{"compound": "InGaSSe", "space_group": "R3m", "method": "r²SCAN0", "theoretical band gap [eV]": 2.4}
{"compound": "CsPbBr₃", "space_group": "R3̄c", "system": "(0001) in-plane biaxial strain of +3%, no out-of-plane cell relaxation", "method": "HSE06", "theoretical band gap [eV]": 2.7}
{"compound": "Ag₄Sn₂S₂Te₃Se", "space_group": "P1", "method": "vdW-DF2", "theoretical band gap [eV]": 0.0}
{"compound": "InAl₃PAs₃", "space_group": "Pmm2", "method": "HSE06", "theoretical band gap [eV]": 1.9}
{"compound": "chalcopyrite AgInS2", "space_group": "I-42d", "method": "HSE06", "theoretical band gap [eV]": 1.4, "lab value": "band gap = 1.9 eV (chalcopyrite)"}
{"compound": "Na₂LiInBr₂Cl₄", "space_group": "P1", "system": "+0.8% axial strain in the [100] direction", "method": "HSE06", "theoretical band gap [eV]": 4.6}
{"compound": "MgCd4Te5", "space_group": "I-4m2", "system": "-2% biaxial strain in the (001) plane", "method": "PBEsol", "theoretical band gap [eV]": 0.9}
{"compound": "Cu₂HgGeS₂Te₂", "space_group": "Fmm2", "system": "biaxially strained by +1.6% in the (010) plane", "method": "r2SCAN", "theoretical band gap [eV]": 0.0}
{"compound": "Pb4CdTe5", "space_group": "I4/m", "method": "N12-SX", "theoretical band gap [eV]": 0.4}
{"compound": "Sr2CdO2Br2", "space_group": "C2/m", "method": "HSE06", "theoretical band gap [eV]": 4.5}
{"compound": "Mg₂Hg₄Se₅S", "space_group": "Cm", "method": "evGW0@r²SCAN", "theoretical band gap [eV]": 1.1}
{"compound": "MgNi₂Si₂", "space_group": "I4/mmm", "method": "PBEsol+DMFT", "theoretical band gap [eV]": 0.0}
{"compound": "Na₃AuSe₂", "space_group": "R3̄c", "method": "MS-B86bl", "theoretical band gap [eV]": 2.4}
{"compound": "Pd4Au", "space_group": "Immm", "system": "+1.5% biaxial strain in the (010) plane, other dimensions held", "method": "HSEsol", "theoretical band gap [eV]": 0.0}
{"compound": "Hg₂Br₃I", "space_group": "Pmm2", "method": "HISS", "theoretical band gap [eV]": 2.4}
{"compound": "KCd₂InSe₂S₂", "space_group": "Fmm2", "method": "HSE12", "theoretical band gap [eV]": 2.2}
{"compound": "Mg2Cd3S5", "space_group": "R-3m", "method": "HSE06", "theoretical band gap [eV]": 1.8}
{"compound": "Ge₃Se₂Te", "space_group": "P2₁/m", "method": "PBEsol", "remark": "doubtful: the gap is so narrow that the bands may be crossed or inverted", "theoretical band gap [eV]": 0.1}
{"compound": "Ag₃Bi", "space_group": "Pmmn", "method": "PBEsol", "theoretical band gap [eV]": 0.0}
{"compound": "TiTaPdAl₃", "space_group": "Amm2", "method": "HSE06", "theoretical band gap [eV]": 0.0}
{"compound": "MgVO₃", "space_group": "Cmcm", "method": "GW (G0W0 from r²SCAN)", "theoretical band gap [eV]": 3.8}
{"compound": "cubic spinel CdIn₂O₄", "system": "+1% [001] uniaxial strain, lateral dimensions fixed", "method": "BLYP", "theoretical band gap [eV]": 1.1}
{"compound": "TiTa₂Ru", "space_group": "F4̄3m", "system": "at a pressure of 9 GPa", "method": "GW (G0W0 from PBEsol)", "theoretical band gap [eV]": 0.0}
{"compound": "InGaTe₅", "space_group": "Cmc2₁", "method": "revPBE0", "theoretical band gap [eV]": 2.0}
{"compound": "Cd₃Zn₂STe₄", "space_group": "Cm", "method": "r2SCAN", "theoretical band gap [eV]": 1.2}
{"compound": "K2Au2Se3S", "space_group": "Amm2", "method": "optB88-vdW", "theoretical band gap [eV]": 0.9}
{"compound": "CsNaLiTaS₄", "space_group": "I4̄", "method": "rev-vdW-DF2", "theoretical band gap [eV]": 2.5}
{"compound": "rock-salt CdS", "space_group": "Fm3̄m", "system": "biaxially strained by +3% in the (111) plane", "method": "SCAN0", "theoretical band gap [eV]": 2.1, "lab value": "unstrained CdS (hexagonal, P63mc): band gap = 2.42 eV"}
{"compound": "1T-HfSe2", "space_group": "P-3m1", "system": "at 1.5 GPa", "method": "LDA+SOC", "theoretical band gap [eV]": 0.0, "lab value": "HfSe2 (P-3m1) at ambient pressure: band gap = 1.1 eV"}
{"compound": "Pb₇SnS₈", "space_group": "Fm3̄m", "method": "HSE06", "theoretical band gap [eV]": 0.4}
{"compound": "Cd2HgSeTe2", "space_group": "Imm2", "method": "HISS+SOC", "theoretical band gap [eV]": 0.9}
{"compound": "Sr2HgP2", "space_group": "I4/mmm", "method": "BLYP", "theoretical band gap [eV]": 0.7}